We ran ωB97X-D3(BJ) on gaseous HfCpH2 (name: (cyclopentadienyl)dihydridohafnium) and found that its H-Hf-H angle is 118 degrees.
We ran ωB97X-D3(BJ) on gaseous HfCp2H2⁻ (doublet, anion of: bis(cyclopentadienyl)dihydridohafnium) and found that its H-Hf-H angle is 89 degrees.